Computed values

Formula & Space group & System & Functional & Remark & Substitution energy [eV] \\
\hline
tetragonal MnSn$_{2}$ intermetallic & No. 140 & Nb-for-Mn substitution, sublattice concentration 1/8 & r²SCAN & doubtful & -0.20 \\